Simulation summary

## Ge3 Mo1 Si1 W1 (Cm, monoclinic), neutral germanium vacancy (VGe) (next to 3 Ge, 3 Mo, 2 Si and 2 W), 36-atom cell
rMS-RPBEl results
electronic density of states near the Fermi level (within about 0.4 eV): 0.344 states/eV per atom